Simulation summary

InPd3 (Pm-3m, cubic), Sc(Pd), site fraction 1/24 by HSE06 => mean density of states in a window of roughly ±0.4 eV centred on EF 0.333 states/eV per atom
6R-TaSe2 (R3m), Y substituting for Ta (site 1 of 2), 1 in 8 by rVV10 (remark: doubtful: the cells may differ in a second way, such as a distortion that only some of them made, so their differences needn't come from the stated change) => mean density of states in a window of roughly ±0.4 eV centred on EF 0.495 states/eV per atom
VWPd4 (P4/mmm), (101) surface, 10.6 Å film by HSE06 => calculated band gap 0.00 eV
AuMoTi2(1 1 0) (Fm-3m, cubic), 8.9-Å-thick slab by PBEsol => work function 4.56 eV
Cd2MgS4Se2Zn3 (P1, triclinic) by PBEsol => optical absorption threshold at 10 per micron 3.237 eV, reflectance (589 nm) 22.15 %, real part of the complex refractive index at 589 nm 2.750, k (589 nm) 0.258, real part of the complex refractive index at 193 nm 2.339, k (193 nm) 1.925
B2BaSe6Si (P1, triclinic), V(Se)^{0} (site 1 of 6), 30-atom cell, chemical potentials of the pure elements by r2SCAN => formation energy 2.16 eV
Al5Ni(1 1 0) (P4/mmm, tetragonal), 5.9-Å-thick slab by PBEsol => work function 4.50 eV
FeIrV6 (Pm-3, cubic) by PET-OMat-S (machine-learned potential) => E_form -0.33 eV/atom